First-principles data

formula & system & theory & remark & Co 2p3/2 core-level binding energy (CLBE, Fermi-level reference, aligned to one measured peak) [eV] \\
\hline
clean CoSi$_2$(111) with the surface stacking sequence Si/Co/Si & surface Co atom (bonded to 7 Si, and to Sn of the adsorbate; 0.3 Å below the adsorbate-free surface's top heavy atom) beside intact adsorbed Sn(NMe2)4, coverage 0.91 per nm² & PBEsol ΔSCF on r2SCAN+rVV10 geometries & its lab check passed, but had no case like this; partly dissociated, with a bond stretched by over 18%; its calibration, in a metal, may not carry over; at best metastable, as a reacted form is lower & 778.51 \\
bare Co(0001) & surface Co atom (bonded to H and 9 Co; level with the adsorbate-free surface's top heavy atom; one of 3 alike) beside reacted HCl (split into Cl (on Co) and H (on Co)), coverage 1.19 per nm² & PBEsol ΔSCF on r2SCAN+rVV10 geometries & its calibration, in a metal, may not carry over; other products may be lower; about the mean of a spin-split line & 778.22 \\